Compound  Symmetry  System  Theory  Remark  Net moment [μB/atom]
orthorhombic MnAl₂ intermetallic  Fddd, no. 70  (010) face, thickness t = 5.9 Å  DFT (r2SCAN)  -  1.00
cubic CmAs  Fm-3m, no. 225  (001) face, thickness t = 14.5 Å  DFT-LDA  -  3.47
monoclinic titanium manganese selenide TiMnSe₄  C2/m, no. 12  -  hybrid DFT (HSE06)  -  0.51
RuCo2Ni2  C2/m  (100) surface, 10.8 Å film  hybrid DFT (HSE06)  doubtful: the cells may be in different spin or electronic states, so their differences needn't come from the stated change  1.54
Mn2Ga2Sn  P-3m1  -  DFT (PBEsol)  -  0.86
trigonal Co₃AuSn₂ intermetallic  P-3m1, no. 164  -  r²SCAN+rVV10  -  0.54
Fe₂Co₃ intermetallic  -  (0001) surface slab, ~10 Å thick ({111} of the parent cubic lattice)  BEEF-vdW  not the ground state  2.03
hexagonal Mg₂Co₃Ga intermetallic  P6₃/mmc, no. 194  (10-10) face, thickness t = 4.2 Å  DFT (r2SCAN)  -  0.71